Calculated properties

With DFT (PBEsol), we obtain for ordered In0.75Al0.25Sb0.5As0.5 (space group C2) an elastic Debye temperature of 233.0 K.

Calculations on ordered Ga0.5Al0.5BSb2 (space group Cm) with PET-MAD-S 1.6 (machine-learned potential) yield an elastic Debye temperature of 343.9 K.